First-principles data

Task: estimate the transition-state theory on r2SCAN+rVV10 (no better than guessing on published processes) result for the initial uptake of (cyclopentadienyl)trimethoxohafnium with no inhibitor on wurtzite CoO(0001) with 5.7 bridging OH per nm² (a model of cobalt's native oxide) versus amorphous SiO2 with 4.1 OH per nm² (precursor pressure of 10 Pa) (remark: this method missed its lab check on sticking probabilities; first steps on ideal surfaces, not a film's selectivity; one patch of a glass that a learned potential made; the slab has a lower form; this approach missed its lab check on selectivity).
Answer: decimal log of the ratio of uptake rates on oxidized Co and on SiO₂ at 150 °C 0.0, decimal log of the ratio of uptake rates on oxidized Co and on SiO₂ at 250 °C 0.0 and decimal log of the ratio of uptake rates on oxidized Co and on SiO₂ at 350 °C 0.6